An H atom (of a hydroxyl; nearest O at 0.984 and 1.71 Å; its O has Ga at 1.96 Å (which has 4 O), Zn at 2.16 Å (4 O), Ga at 2.17 Å (5 O)) at interstitial H (charge -1; as a hydroxyl; nearest metals Zn at 2.3 Å, Ga at 2.3 Å, Ga at 2.5 Å, Ga at 2.6 Å and Zn at 2.9 Å) in InGaZnO4 in the amorphous phase was studied in LAK on r2SCAN geometries (remark: such values missed their lab check, which had only other elements; a learned potential made the glass; it may ionize in a larger cell; metals trap two of the electrons, and in HSE06 such forms are almost never as stable as charge +1), where its ²H quadrupole coupling constant C_Q equals 0.232 MHz and its η (EFG) equals 0.02.